Formula, Space group, System, Theory, Remark, Mean electron mass [m_e]
Sr₂CPNIBr, No. 6, at the lattice parameters of Ba₂CPNIBr, DFT (PBEsol), -, 0.51
lead metatantalate, No. 123, -, DFT (r2SCAN), doubtful, 0.47
Ag₂CdSiS₃Te, No. 8, +1.6% equibiaxial strain in (001), DFT (PBEsol), -, 0.14
barium bismuth sulfide Ba₄Bi₂S, No. 139, at 1.5 GPa, SG4, -, 0.34
yttrium scandium aluminum nitride Y₂ScAlN₄, No. 47, -, EV93, doubtful, 0.27
rubidium gold fluoride RbAuF₆, No. 166, -, hybrid DFT (HSE06), doubtful, 3.02
HgCdS2, R3m, on the lattice of HgZnS2, PBEsol+D3(BJ), -, 0.05
magnesium cadmium iodide Mg₂CdI₆, No. 12, at 4 GPa, rev-vdW-DF2, -, 0.50
scandium gallium tungsten oxide ScGaWO₆, No. 163, -, DFT (PBEsol), -, 0.91
C₁₆H₄Cl₄N₄, No. 2, -0.5% equibiaxial strain in (010), r2SCAN+D3(BJ)-ATM, doubtful, 4.19
C6H16O4P2, P-1, -, optPBE-vdW, -, 1.13
Al₇As₃Sb₄, No. 146, -, DFT (PBEsol), -, 0.33
CsY2H7, Cmmm, -, DFT (r2SCAN), doubtful, 0.69
arsenic trichloride, No. 14, at 8 GPa, HSE06+D3(BJ), -, 1.20
aluminum tetraoxycarbide, No. 36, "uniaxial ε_[001] = +1.5%, ε⊥ = 0", r2SCAN+D4, -, 0.39
Pb3SSe2, P-3m1, -, DFT (LDA), doubtful: the gap is so narrow that the bands may be inverted, 0.11